Calculated properties

CdZnTe2 (P3m1), +1% biaxial strain in the (0001) plane, other dimensions held / PBE / electron band mass: 0.06 m_0
CaMnN2 (P63/mmc), +1.5% biaxial strain in the (11-20) plane / PBE (remark: doubtful) / mean density of states in a window of roughly ±0.2 eV centred on EF: 0.104 states/eV per atom / spin polarization P close to the Fermi level: 28.81 %